Relaxed structures from a DFT study of a Ge dangling bond (backed by two Si and one Ge) near the interface of SiO2 on relaxed Si0.5Ge0.5(001)

They can include metastable forms and reference structures, such as a clean host or a free molecule. Learned potentials proposed many of the starting structures, and made any amorphous part.

A reaction's end (Ge47H4O72Si89), relaxed in HSE06:
212
Lattice="11.1006 0 0 0 11.1006 0 0.0499 0.6202 30.3851" pbc="T T T"
Ge 6.756 1.297 0.059
O 10.415 5.613 0.17
O 10.879 0.375 0.429
O 5.345 9.176 0.413
Ge 1.694 7.325 0.498
O 3.522 10.941 0.454
Si 4.729 4.744 0.745
Si 0.953 1.448 0.791
Si 6.616 6.295 0.764
Si 9.892 10.243 0.846
Si 9.515 4.495 0.924
Si 5.83 8.302 1.702
Si 7.949 0.037 1.775
Si 2.719 0.324 1.813
Ge 5.699 2.819 1.838
Si 2.884 5.749 1.888
Ge 0.105 8.555 1.954
Ge 11.059 3.116 2.063
Si 8.183 5.651 2.359
H 8.586 1.22 2.649
Ge 4.245 7.188 3.243
Ge 4.137 1.617 3.266
Si 1.502 4.426 3.333
Si 6.937 9.733 3.315
Si 1.556 9.889 3.293
Ge 9.727 7.177 3.373
Si 6.91 4.127 3.517
Ge 9.848 1.787 3.66
Ge 5.51 0.096 4.634
Si 2.804 2.999 4.71
Ge 0.041 5.732 4.736
Ge 5.521 5.664 4.728
Si 2.873 8.54 4.708
Ge 0.083 11.171 4.737
Si 8.359 8.533 4.766
Si 8.305 2.986 4.986
Ge 1.448 1.586 6.112
Si 4.12 4.342 6.148
Ge 1.473 7.14 6.106
Ge 6.991 7.078 6.106
Si 4.163 9.896 6.127
Si 9.708 9.881 6.148
Ge 6.932 1.448 6.155
Si 9.745 4.391 6.199
Ge 0.039 2.98 7.534
Ge 5.556 2.96 7.506
Si 2.773 5.701 7.522
Si 8.345 5.716 7.546
Ge 0.043 8.532 7.521
Ge 5.584 8.528 7.491
Si 2.797 11.249 7.507
Si 8.348 11.216 7.541
Ge 4.143 1.559 8.914
Ge 9.711 1.552 8.903
Si 1.436 4.341 8.919
Si 6.991 4.318 8.9
Ge 4.156 7.115 8.882
Ge 9.705 7.124 8.92
Si 1.448 9.897 8.915
Si 6.985 9.869 8.91
Si 2.799 2.988 10.292
Si 8.36 2.965 10.281
Ge 5.562 5.69 10.269
Ge 11.103 5.676 10.297
Si 2.806 8.518 10.286
Si 8.325 8.526 10.293
Ge 0.035 11.253 10.31
Ge 5.585 11.25 10.294
Si 9.687 9.881 11.65
Ge 1.454 1.596 11.706
Ge 7.009 1.581 11.695
Si 4.153 4.344 11.671
Si 9.697 4.309 11.689
Ge 1.441 7.078 11.668
Ge 6.964 7.106 11.678
Si 4.173 9.879 11.663
Si 8.316 5.669 13.034
Ge 11.072 8.482 12.993
Si 2.85 11.261 13.034
Ge 0.032 3.007 13.118
Ge 5.603 3.049 13.059
Si 2.776 5.647 13.082
Ge 5.537 8.508 13.086
Si 8.371 11.243 13.061
Si 1.395 9.883 14.27
Ge 4.259 1.581 14.425
Ge 9.708 7.005 14.412
Si 7.029 9.847 14.413
Ge 9.703 1.578 14.475
Si 6.942 4.444 14.513
Ge 4.071 7.091 14.472
Si 1.455 4.325 14.567
Si 2.616 8.522 15.73
Si 8.322 3.033 15.808
Si 8.384 8.465 15.764
Ge 0.084 11.217 15.764
Ge 5.715 11.243 15.809
Si 2.824 2.867 15.889
Ge 0.05 5.743 15.964
Ge 5.515 5.834 15.958
Si 10.188 9.414 16.947
Ge 3.746 10.258 16.859
Si 2.011 0.851 16.964
Si 0.823 7.759 17.094
Si 7.128 1.564 17.158
Si 4.215 4.258 17.24
Ge 9.825 4.153 17.326
Si 6.957 7.311 17.258
H 10.817 3.079 17.798
O 8.342 0.927 18.089
O 7.652 6.192 18.2
O 6.376 8.445 18.303
H 3.937 9.876 18.321
Si 5.48 2.631 18.404
O 3.265 5.066 18.353
O 9.79 9.856 18.486
O 1.818 0.751 18.622
O 1.034 7.656 18.741
O 4.309 1.553 18.801
Si 8.797 5.451 19.059
Si 8.898 10.996 19.202
O 0.868 5.192 19.516
Si 2.877 1.55 19.55
O 2.217 3.004 19.618
Si 2.349 4.582 19.602
O 9.823 6.591 19.604
O 6.148 3.102 19.801
Si 0.32 6.683 19.821
Si 6.542 9.074 19.787
O 7.584 10.3 19.845
O 9.827 0.66 20.304
O 8.087 4.76 20.346
O 5.096 9.601 20.319
O 7.044 7.945 20.849
Si 6.656 4.196 20.855
O 5.534 5.355 20.919
O 3.152 1.024 21.035
O 2.954 5.005 21.025
O 3.884 7.411 21.102
O 0.653 7.131 21.329
Si 4.166 5.892 21.572
Si 4.311 8.899 21.559
Si 10.407 11.402 21.782
O 3.019 9.731 22.021
O 9.913 9.891 22.021
O 0.909 11.406 22.018
Si 2.504 11.258 22.223
O 6.827 3.451 22.262
Si 6.819 7.937 22.456
O 5.415 8.713 22.75
O 9.761 1.285 22.874
Si 0.512 6.892 22.917
O 6.806 6.434 23.024
O 4.156 5.771 23.181
O 7.999 8.657 23.23
O 10.971 5.455 23.268
Si 9.52 9.097 23.355
O 1.933 7.039 23.649
O 10.603 7.949 23.568
O 3.038 0.647 23.665
Si 6.505 3.03 23.783
O 5.123 2.221 23.897
Si 9.241 1.966 24.237
O 9.773 3.461 24.242
O 7.634 1.994 24.275
Si 3.178 6.308 24.357
Si 10.07 4.993 24.527
Si 7.11 5.897 24.525
Si 4.009 1.399 24.725
O 6.503 4.399 24.664
O 8.709 5.84 24.679
O 9.513 10.001 24.655
O 2.732 5.05 25.245
O 3.925 7.381 25.292
O 3.116 2.483 25.506
O 9.765 1.244 25.584
O 6.492 6.947 25.593
O 4.668 11.507 25.831
O 10.87 5.155 25.912
Si 10.101 10.8 25.885
O 0.601 10.587 25.999
Si 3.154 3.889 26.273
Si 5.164 7.558 26.317
O 5.239 9.116 26.737
O 4.582 4.178 26.962
Si 4.469 10.501 27.103
O 9.437 10.232 27.246
O 2.872 10.251 27.244
Si 1.413 10.881 27.372
O 2.129 3.837 27.492
Si 10.597 5.027 27.49
O 1.347 1.364 27.614
O 4.941 6.686 27.66
O 9.101 5.547 27.836
O 10.776 3.487 27.999
Si 5.142 5.145 28.123
Si 1.142 2.824 28.236
O 0.57 5.984 28.246
O 6.693 4.721 28.27
O 4.947 11.084 28.538
Si 10.159 9.678 28.579
O 0.608 10.181 28.589
O 10.243 8.081 28.696
Si 7.969 5.392 28.975
Si 0.17 7.036 29.408
O 4.407 4.99 29.555
O 7.443 6.784 29.665
O 1.513 2.766 29.799
O 9.344 10.253 29.838
O 8.605 4.453 30.151
Si 5.064 11.285 30.183
H 2.767 8.955 30.372

A reaction's end (Ge47H4O72Si89), relaxed in r2SCAN:
212
Lattice="11.1006 0 0 0 11.1006 0 0.0499 0.6202 30.3851" pbc="T T T"
Ge 6.74 1.303 0.067
O 10.421 5.606 0.151
O 10.873 0.38 0.401
O 5.337 9.179 0.401
O 3.508 10.95 0.439
Ge 1.689 7.335 0.484
Si 4.721 4.738 0.72
Si 6.612 6.296 0.735
Si 0.946 1.45 0.792
Si 9.881 10.249 0.83
Si 9.514 4.49 0.906
Si 5.826 8.3 1.688
Si 7.935 0.039 1.761
Si 2.711 0.322 1.81
Ge 5.686 2.826 1.839
Si 2.878 5.75 1.869
Ge 0.096 8.562 1.941
Ge 11.049 3.114 2.059
Si 8.177 5.651 2.337
H 8.604 1.195 2.65
Ge 4.241 7.183 3.234
Ge 4.13 1.613 3.263
Si 1.495 4.428 3.322
Si 6.929 9.736 3.306
Si 1.547 9.886 3.29
Ge 9.721 7.175 3.359
Si 6.907 4.133 3.51
Ge 9.845 1.791 3.659
Ge 5.505 0.096 4.634
Si 2.798 2.998 4.704
Ge 0.035 5.735 4.729
Ge 5.517 5.665 4.728
Si 2.867 8.534 4.702
Ge 0.079 11.176 4.735
Si 8.354 8.532 4.756
Si 8.3 2.987 4.981
Ge 1.444 1.588 6.112
Si 4.116 4.34 6.145
Ge 1.467 7.138 6.103
Ge 6.986 7.081 6.104
Si 4.159 9.893 6.123
Si 9.704 9.88 6.143
Ge 6.928 1.451 6.153
Si 9.742 4.391 6.196
Ge 0.034 2.979 7.535
Ge 5.55 2.957 7.507
Si 2.768 5.7 7.521
Si 8.34 5.716 7.544
Ge 0.038 8.53 7.519
Ge 5.579 8.527 7.492
Si 2.792 11.248 7.505
Si 8.342 11.216 7.538
Ge 9.705 1.549 8.903
Ge 4.139 1.556 8.914
Si 1.43 4.34 8.921
Si 6.985 4.316 8.901
Ge 4.152 7.112 8.882
Ge 9.702 7.122 8.92
Si 1.441 9.896 8.915
Si 6.979 9.869 8.912
Si 2.795 2.984 10.294
Si 8.355 2.961 10.285
Ge 5.557 5.688 10.272
Ge 11.098 5.674 10.3
Si 2.801 8.514 10.288
Si 8.322 8.524 10.294
Ge 5.58 11.249 10.299
Ge 0.028 11.25 10.312
Ge 1.449 1.593 11.706
Ge 7.004 1.579 11.701
Si 4.149 4.34 11.676
Si 9.694 4.305 11.694
Ge 1.435 7.075 11.672
Ge 6.96 7.104 11.679
Si 4.169 9.877 11.668
Si 9.683 9.878 11.656
Si 8.31 5.668 13.04
Ge 11.069 8.479 12.999
Si 2.843 11.261 13.039
Ge 0.029 3.002 13.124
Ge 5.598 3.046 13.069
Si 2.77 5.644 13.088
Ge 5.536 8.504 13.089
Si 8.366 11.241 13.07
Si 1.388 9.882 14.277
Ge 4.254 1.579 14.433
Ge 9.706 7 14.419
Si 7.022 9.841 14.423
Ge 9.702 1.576 14.484
Si 6.935 4.444 14.522
Ge 4.07 7.087 14.473
Si 1.451 4.318 14.576
Si 2.621 8.518 15.733
Si 8.318 3.032 15.816
Si 8.381 8.458 15.775
Ge 0.076 11.212 15.781
Ge 5.707 11.237 15.82
Si 2.821 2.863 15.907
Ge 0.049 5.738 15.975
Ge 5.506 5.834 15.969
Ge 3.743 10.25 16.873
Si 2.003 0.841 16.983
Si 10.185 9.403 16.962
Si 0.831 7.755 17.097
Si 7.126 1.557 17.161
Ge 9.813 4.157 17.34
Si 4.213 4.26 17.26
Si 6.947 7.312 17.269
H 10.805 3.086 17.815
O 8.353 0.911 18.076
O 7.624 6.191 18.227
O 6.371 8.458 18.309
H 3.933 9.868 18.334
Si 5.489 2.631 18.419
O 3.258 5.068 18.375
O 9.79 9.833 18.508
O 1.818 0.732 18.643
O 1.054 7.658 18.746
O 4.314 1.558 18.83
Si 8.793 5.464 19.071
Si 8.899 10.991 19.205
O 0.856 5.195 19.539
Si 2.874 1.545 19.569
O 2.198 2.995 19.627
Si 2.336 4.577 19.621
O 9.821 6.618 19.591
O 6.186 3.095 19.809
Si 0.319 6.697 19.824
Si 6.54 9.079 19.798
O 7.578 10.312 19.858
O 9.833 0.667 20.297
O 5.094 9.601 20.34
O 8.101 4.782 20.377
Si 6.667 4.203 20.867
O 5.529 5.351 20.905
O 7.051 7.941 20.853
O 3.146 1.017 21.055
O 2.944 4.987 21.051
O 3.871 7.399 21.094
O 0.649 7.162 21.329
Si 4.164 5.882 21.574
Si 4.303 8.883 21.569
Si 10.395 11.395 21.779
O 3.009 9.712 22.034
O 9.875 9.887 22.004
O 0.897 11.38 22.03
Si 2.495 11.241 22.236
O 6.826 3.462 22.28
Si 6.821 7.915 22.461
O 5.407 8.679 22.761
O 9.752 1.287 22.867
Si 0.518 6.911 22.918
O 6.816 6.405 23.018
O 4.176 5.769 23.187
O 10.971 5.473 23.26
O 7.996 8.63 23.254
Si 9.512 9.102 23.357
O 1.949 7.047 23.634
O 10.621 7.976 23.585
O 3.031 0.632 23.678
Si 6.501 3.031 23.799
O 5.102 2.245 23.905
Si 9.228 1.973 24.229
O 9.724 3.483 24.206
O 7.617 1.971 24.28
Si 3.185 6.311 24.354
Si 10.068 5.002 24.517
Si 7.122 5.897 24.533
O 9.506 10.039 24.637
Si 3.996 1.403 24.731
O 6.526 4.394 24.691
O 8.723 5.874 24.696
O 2.721 5.053 25.236
O 3.922 7.388 25.295
O 3.083 2.476 25.509
O 9.783 1.275 25.58
O 6.493 6.955 25.59
O 4.673 11.517 25.832
O 10.889 5.124 25.897
Si 10.106 10.823 25.874
O 0.607 10.601 25.991
Si 3.144 3.89 26.264
Si 5.163 7.562 26.318
O 5.245 9.12 26.742
O 4.587 4.172 26.93
Si 4.471 10.506 27.102
O 2.874 10.248 27.241
O 9.437 10.245 27.231
Si 1.416 10.886 27.371
O 2.136 3.849 27.501
Si 10.607 5.025 27.478
O 1.357 1.37 27.624
O 4.936 6.682 27.659
O 9.109 5.552 27.809
O 10.781 3.49 28.012
Si 5.144 5.133 28.101
Si 1.151 2.831 28.246
O 6.7 4.718 28.238
O 0.579 5.995 28.224
O 4.947 11.099 28.534
Si 10.153 9.682 28.567
O 0.605 10.182 28.585
O 10.233 8.082 28.681
Si 7.973 5.393 28.947
Si 0.172 7.042 29.392
O 4.407 4.957 29.532
O 7.445 6.789 29.635
O 1.527 2.779 29.81
O 9.33 10.253 29.824
O 8.606 4.453 30.127
Si 5.057 11.293 30.179
H 2.762 8.97 30.366

A reaction's end (Ge47H4O72Si89), relaxed in r2SCAN:
212
Lattice="11.1006 0 0 0 11.1006 0 0.0499 0.6202 30.3851" pbc="T T T"
Ge 6.82 1.298 0.147
O 10.463 5.586 0.155
O 10.908 0.387 0.412
O 5.375 9.198 0.397
O 3.55 10.981 0.442
Ge 1.784 7.253 0.451
Si 4.761 4.726 0.728
Si 6.627 6.312 0.737
Si 0.967 1.495 0.821
Si 10.165 10.103 0.754
Si 9.537 4.474 0.901
Si 5.842 8.324 1.698
H 9.015 10.354 1.749
Si 2.74 0.349 1.81
Ge 5.733 2.841 1.885
Si 2.906 5.691 1.891
Ge 0.252 8.459 1.961
Si 7.877 0.419 2.116
Ge 10.968 3.058 2.117
Si 8.195 5.653 2.323
Ge 4.234 7.194 3.23
Ge 4.138 1.633 3.284
Si 1.45 4.397 3.322
Si 6.906 9.777 3.335
Si 1.564 9.929 3.306
Ge 9.555 1.593 3.444
Ge 9.72 7.187 3.352
Si 6.923 4.169 3.544
Ge 0.007 0.132 4.673
Ge 5.48 0.113 4.68
Si 2.78 3.009 4.712
Ge 0.028 5.738 4.73
Ge 5.508 5.69 4.734
Si 2.863 8.547 4.708
Si 8.357 8.562 4.754
Si 8.317 2.947 4.937
Ge 1.415 1.572 6.08
Si 4.109 4.351 6.144
Ge 1.459 7.146 6.101
Ge 6.995 7.091 6.098
Si 4.144 9.889 6.147
Si 9.718 9.9 6.134
Ge 6.923 1.478 6.164
Si 9.732 4.364 6.17
Si 2.765 0.153 7.5
Ge 0.036 2.979 7.52
Ge 5.538 2.968 7.514
Si 2.763 5.71 7.519
Si 8.34 5.703 7.524
Ge 0.032 8.538 7.516
Ge 5.586 8.531 7.496
Si 8.34 11.224 7.53
Ge 4.122 1.56 8.907
Ge 9.703 1.558 8.896
Si 1.424 4.343 8.913
Si 6.979 4.326 8.899
Ge 4.15 7.118 8.881
Ge 9.694 7.119 8.905
Si 1.43 9.9 8.918
Si 6.981 9.88 8.91
Si 2.787 2.99 10.292
Si 8.351 2.968 10.279
Ge 5.553 5.695 10.273
Ge 11.092 5.678 10.292
Si 2.798 8.521 10.287
Si 8.319 8.525 10.286
Ge 0.019 11.257 10.311
Ge 5.571 11.257 10.291
Ge 1.442 1.599 11.705
Ge 6.998 1.585 11.695
Si 4.144 4.344 11.673
Si 9.689 4.311 11.691
Ge 1.431 7.079 11.666
Ge 6.956 7.111 11.677
Si 4.166 9.884 11.666
Si 9.677 9.881 11.652
Si 8.306 5.674 13.037
Ge 11.066 8.484 12.995
Si 2.839 11.267 13.036
Ge 0.024 3.008 13.122
Ge 5.594 3.051 13.066
Si 2.766 5.649 13.085
Ge 5.533 8.512 13.088
Si 8.359 11.245 13.065
Si 1.385 9.887 14.274
Ge 4.25 1.584 14.432
Ge 9.702 7.006 14.416
Si 7.017 9.848 14.423
Ge 9.696 1.58 14.48
Si 6.932 4.45 14.519
Ge 4.067 7.092 14.471
Si 1.447 4.323 14.574
Si 2.617 8.523 15.73
Si 8.314 3.037 15.813
Si 8.378 8.465 15.774
Ge 0.072 11.218 15.779
Ge 5.703 11.243 15.821
Si 2.817 2.868 15.906
Ge 0.045 5.745 15.971
Ge 5.505 5.84 15.968
Ge 3.739 10.254 16.872
Si 1.999 0.847 16.982
Si 10.182 9.409 16.96
Si 0.828 7.76 17.095
Si 7.125 1.563 17.162
Ge 9.81 4.163 17.336
Si 4.213 4.264 17.257
Si 6.945 7.319 17.271
H 10.803 3.092 17.813
O 8.354 0.919 18.077
O 7.625 6.201 18.232
O 6.368 8.463 18.313
H 3.927 9.871 18.333
Si 5.487 2.634 18.42
O 3.264 5.073 18.377
O 9.787 9.838 18.508
O 1.816 0.739 18.644
O 1.052 7.661 18.744
O 4.314 1.558 18.831
Si 8.792 5.467 19.071
Si 8.898 10.997 19.205
O 0.859 5.195 19.534
Si 2.875 1.548 19.569
O 2.205 3 19.631
Si 2.341 4.581 19.62
O 9.823 6.617 19.599
O 6.174 3.101 19.814
Si 0.322 6.696 19.821
Si 6.538 9.089 19.8
O 7.576 10.322 19.86
O 9.833 0.67 20.299
O 5.092 9.612 20.343
O 8.1 4.782 20.376
Si 6.665 4.209 20.867
O 5.533 5.363 20.912
O 7.05 7.955 20.86
O 3.146 1.021 21.057
O 2.946 4.996 21.051
O 3.872 7.409 21.098
O 0.663 7.154 21.327
Si 4.165 5.892 21.575
Si 4.3 8.894 21.571
Si 10.394 11.395 21.78
O 3.003 9.719 22.037
O 9.893 9.878 21.997
O 0.895 11.397 22.041
Si 2.493 11.249 22.239
O 6.824 3.47 22.284
Si 6.818 7.935 22.468
O 5.403 8.695 22.766
O 9.732 1.271 22.872
Si 0.519 6.896 22.912
O 6.817 6.426 23.027
O 10.975 5.455 23.248
O 4.177 5.779 23.189
O 7.991 8.66 23.261
Si 9.52 9.097 23.349
O 1.941 7.041 23.648
O 10.605 7.949 23.571
O 3.034 0.636 23.683
Si 6.495 3.043 23.803
O 5.095 2.259 23.912
Si 9.217 1.967 24.231
O 9.724 3.473 24.205
O 7.607 1.979 24.29
Si 3.189 6.315 24.359
Si 10.068 4.994 24.506
Si 7.122 5.907 24.538
O 9.553 10.027 24.633
Si 3.998 1.406 24.737
O 6.52 4.407 24.693
O 8.725 5.869 24.691
O 2.74 5.052 25.244
O 3.926 7.397 25.298
O 3.081 2.469 25.527
O 9.77 1.268 25.584
O 6.498 6.963 25.602
O 4.685 11.52 25.835
O 10.892 5.119 25.884
Si 10.124 10.823 25.873
O 0.626 10.627 26.01
Si 3.153 3.888 26.274
Si 5.164 7.567 26.327
O 5.247 9.124 26.763
O 4.596 4.161 26.942
Si 4.494 10.525 27.119
O 9.447 10.226 27.224
O 2.895 10.278 27.278
Si 1.432 10.904 27.393
O 2.141 3.856 27.508
Si 10.609 5.031 27.465
O 1.355 1.379 27.674
O 4.93 6.679 27.661
O 9.116 5.572 27.798
O 10.781 3.501 28.01
Si 5.154 5.131 28.105
O 6.713 4.731 28.232
O 0.591 5.997 28.201
Si 1.152 2.854 28.267
O 4.994 11.134 28.54
Si 10.165 9.66 28.55
O 0.614 10.169 28.589
O 10.249 8.068 28.703
Si 7.984 5.413 28.942
Si 0.201 7.021 29.392
O 4.43 4.95 29.543
O 7.455 6.808 29.63
O 1.524 2.827 29.831
O 9.377 10.259 29.833
O 8.619 4.467 30.111
Si 5.101 11.314 30.191
H 2.842 8.905 30.338

A reaction's end (Ge47H4O72Si89), relaxed in r2SCAN:
212
Lattice="11.1006 0 0 0 11.1006 0 0.0499 0.6202 30.3851" pbc="T T T"
O 10.457 5.556 0.138
Ge 6.854 1.254 0.151
O 10.958 0.36 0.336
O 5.376 9.173 0.406
Ge 1.633 7.408 0.489
O 3.566 10.967 0.458
Si 4.601 5.012 0.62
Si 6.647 6.321 0.748
Si 0.974 1.465 0.797
Si 9.89 10.313 0.833
Si 9.543 4.444 0.891
H 4.792 3.708 1.449
Si 5.866 8.324 1.715
Si 2.727 0.309 1.817
Si 2.777 5.83 1.887
Si 8.165 0.229 2.004
Ge 0.058 8.6 1.953
Ge 5.931 2.507 2.063
Ge 10.98 3.026 2.105
Si 8.203 5.611 2.327
Ge 4.247 7.192 3.233
Ge 4.122 1.524 3.348
Si 1.457 4.374 3.303
Si 7.007 9.759 3.294
Si 1.534 9.894 3.307
Ge 9.593 1.553 3.449
Ge 9.725 7.159 3.363
Si 6.954 4.135 3.571
Ge 0.042 0.121 4.698
Si 2.797 2.99 4.713
Ge 0.039 5.703 4.727
Ge 5.503 5.652 4.73
Si 2.861 8.526 4.707
Ge 5.547 11.128 4.686
Si 8.368 8.514 4.768
Si 8.355 2.899 4.948
Ge 1.435 1.558 6.097
Ge 1.467 7.115 6.099
Ge 6.994 7.058 6.102
Si 4.161 9.85 6.149
Si 9.734 9.873 6.133
Ge 6.942 1.442 6.168
Si 4.118 4.322 6.154
Si 9.749 4.336 6.177
Ge 5.554 2.937 7.515
Ge 0.05 2.957 7.534
Si 2.769 5.684 7.524
Si 8.349 5.675 7.526
Ge 0.044 8.513 7.517
Ge 5.588 8.491 7.507
Si 2.792 11.233 7.501
Si 8.357 11.192 7.537
Ge 4.14 1.535 8.915
Ge 9.717 1.529 8.902
Si 1.436 4.321 8.924
Si 6.992 4.297 8.901
Ge 4.156 7.085 8.893
Ge 9.705 7.094 8.905
Si 6.991 9.849 8.911
Si 1.449 9.875 8.914
Si 8.364 2.941 10.283
Si 2.801 2.966 10.296
Ge 5.565 5.665 10.278
Ge 11.102 5.657 10.297
Si 2.809 8.497 10.291
Si 8.331 8.5 10.288
Ge 0.037 11.23 10.313
Ge 5.588 11.23 10.296
Ge 1.455 1.576 11.708
Ge 7.011 1.561 11.699
Si 4.156 4.319 11.68
Si 9.7 4.289 11.693
Ge 1.439 7.058 11.671
Ge 6.968 7.088 11.679
Si 4.177 9.861 11.668
Si 9.689 9.857 11.653
Si 8.318 5.653 13.039
Ge 11.076 8.464 13
Si 2.852 11.246 13.04
Ge 0.036 2.986 13.123
Ge 5.607 3.027 13.07
Si 2.776 5.628 13.087
Ge 5.545 8.49 13.09
Si 8.373 11.223 13.068
Si 1.395 9.869 14.277
Ge 4.262 1.563 14.437
Ge 9.712 6.986 14.42
Si 7.029 9.829 14.426
Ge 9.707 1.56 14.483
Si 6.942 4.432 14.52
Ge 4.077 7.073 14.471
Si 1.457 4.303 14.576
Si 2.629 8.506 15.732
Si 8.325 3.021 15.813
Si 8.389 8.446 15.776
Ge 0.084 11.201 15.781
Ge 5.716 11.225 15.826
Si 2.829 2.85 15.907
Ge 0.056 5.726 15.975
Ge 5.515 5.824 15.967
Ge 3.749 10.238 16.875
Si 2.01 0.831 16.985
Si 10.193 9.393 16.962
Si 0.838 7.744 17.095
Si 7.136 1.55 17.164
Ge 9.818 4.147 17.337
Si 4.221 4.251 17.256
Si 6.952 7.305 17.271
H 10.807 3.076 17.819
O 8.371 0.911 18.074
O 7.625 6.184 18.233
O 6.378 8.454 18.31
H 3.935 9.854 18.336
Si 5.497 2.624 18.422
O 3.268 5.066 18.369
O 9.798 9.826 18.509
O 1.827 0.727 18.647
O 1.062 7.649 18.744
O 4.325 1.545 18.831
Si 8.798 5.455 19.069
Si 8.912 10.989 19.203
O 0.865 5.186 19.535
Si 2.886 1.542 19.569
O 2.215 2.994 19.623
Si 2.348 4.575 19.615
O 9.828 6.608 19.588
O 6.179 3.097 19.817
Si 0.326 6.687 19.819
Si 6.548 9.085 19.795
O 7.585 10.318 19.853
O 9.845 0.662 20.297
O 5.102 9.608 20.338
O 8.108 4.773 20.377
Si 6.67 4.208 20.867
O 5.541 5.366 20.904
O 7.064 7.954 20.855
O 2.957 4.991 21.044
O 3.155 1.024 21.06
O 3.874 7.409 21.093
O 0.654 7.15 21.325
Si 4.172 5.892 21.568
Si 4.308 8.892 21.567
Si 10.403 11.396 21.782
O 3.016 9.722 22.037
O 9.899 9.882 22.007
O 0.904 11.398 22.043
Si 2.502 11.251 22.242
O 6.822 3.476 22.287
Si 6.832 7.934 22.462
O 5.412 8.687 22.76
O 9.737 1.278 22.867
Si 0.524 6.903 22.913
O 6.839 6.422 23.014
O 4.183 5.779 23.182
O 10.998 5.458 23.267
O 7.995 8.666 23.261
Si 9.524 9.102 23.36
O 1.954 7.065 23.628
O 10.607 7.951 23.575
O 3.042 0.642 23.684
Si 6.5 3.053 23.808
O 5.096 2.278 23.925
Si 9.22 1.973 24.226
O 9.72 3.482 24.193
O 7.61 1.983 24.287
Si 3.195 6.334 24.345
Si 10.079 4.995 24.515
Si 7.141 5.918 24.529
O 9.555 10.029 24.646
Si 3.989 1.428 24.741
O 6.537 4.42 24.697
O 8.742 5.881 24.696
O 2.728 5.088 25.244
O 3.94 7.421 25.27
O 3.059 2.5 25.504
O 9.776 1.279 25.578
O 6.514 6.992 25.574
O 10.894 5.098 25.9
Si 10.123 10.834 25.885
O 4.664 11.557 25.857
O 0.627 10.641 26.018
Si 3.137 3.913 26.261
Si 5.18 7.601 26.292
O 5.247 9.155 26.736
O 4.588 4.183 26.92
Si 4.483 10.541 27.125
O 9.442 10.258 27.237
O 2.888 10.289 27.299
Si 1.419 10.91 27.412
O 2.14 3.876 27.507
Si 10.616 5.052 27.484
O 4.954 6.71 27.626
O 1.351 1.392 27.684
O 9.11 5.57 27.805
O 10.801 3.536 28.066
Si 5.156 5.163 28.065
O 6.7 4.73 28.232
O 0.572 6.069 28.189
Si 1.17 2.867 28.285
Si 10.131 9.71 28.594
O 0.597 10.169 28.596
O 5 11.126 28.55
O 10.174 8.109 28.747
Si 7.978 5.399 28.944
Si 0.152 7.068 29.397
O 4.398 5.032 29.499
O 7.446 6.791 29.639
O 1.581 2.834 29.841
O 9.309 10.324 29.834
O 8.604 4.446 30.111
Si 5.111 11.293 30.201
H 2.734 9.016 30.378
